First-principles data

compound & symmetry & case & theory & remark & result \\
\hline
YRh2NiB & P4/mmm & +2% uniaxial strain along [100] & DFT-HSE06 & - & calculated energy band gap 0.00 eV \\
Li1 O6 Sc1 Sn2 & R3 & +2.4% uniaxial strain along [0001] & DFT-r2SCAN & - & calculated energy band gap 3.22 eV \\
C2 Hf1 Si1 & P63mc & - & DFT-HSE06 & - & calculated minimum direct energy gap 1.835 eV \\
Ca2Ag & I4/mcm & - & DFT-PBEsol & - & elastic constant C33 43.85 GPa; elastic constant C44 12.60 GPa; intraband plasma frequency ωp (isotropic average) 4.235 eV; in-plane Drude plasma frequency 4.268 eV; unscreened plasma frequency along c 4.168 eV; bulk resistivity × MFP, directional mean 14.82 10⁻¹⁶ Ω m² \\
CuPF6 & Fm-3m & - & DFT-PBEsol & without LO-TO splitting & highest phonon wavenumber at q = 0 (without LO–TO splitting) 751 cm-1 \\
Br2 I1 Rb1 & R-3m & - & DFT-PBEsol & - & hole effective mass (harmonic mean over directions) 1.875 m_0; elastic constant C11 8.00 GPa; elastic constant C12 6.64 GPa; elastic constant C13 7.10 GPa; elastic constant C33 14.95 GPa \\
Ge1 S1 Se1 & P21/m & - & r2SCAN+rVV10 & - & atomic volume 21.5 Å^3/atom \\
NiPdAg2O4 & P2/m & +2% biaxial strain in the (001) plane & DFT-HSE06 & - & calculated minimum direct energy gap 1.615 eV \\
Sc2 Zn1 Zr1 & P4/mmm & - & PET-MAD-S 1.6 (machine-learned potential) & - & atomic volume 21.4 Å^3/atom \\
Co1 Ge1 Mn2 & F-43m & +3% shear strain between [110] and [001] & DFT-PBEsol & doubtful; without LO-TO splitting & highest phonon wavenumber at q = 0 (without LO–TO splitting) 281 cm-1 \\
As2 Ga4 In1 Sb3 & R3m & -1.5% uniaxial strain along [0001] & PET-OMat-S (machine-learned potential) & without LO-TO splitting & highest phonon wavenumber at q = 0 (without LO–TO splitting) 245 cm-1 \\
Mo1 Si1 V2 & P42/mmc & - & DFT-r2SCAN & - & calculated energy band gap 0.00 eV \\
Ta2Ti3Ir & R-3m & - & HISS & without LO-TO splitting & highest phonon wavenumber at q = 0 (without LO–TO splitting) 463 cm-1 \\
Cu2Ni3Sn2 & R-3m & on the lattice of Au2Ni3Sn2 & DFT-r2SCAN & - & room-temperature resistivity 20.5 μΩ-cm \\
Br6 Cd1 In1 Rb1 & P312 & - & DFT (LDA) & doubtful: it includes the strain energy of another functional's geometry & enthalpy of formation -1.31 eV/atom \\
Pb6 S1 Se1 Te4 & P3m1 & - & DFT-HSE06 & - & calculated energy band gap 1.08 eV \\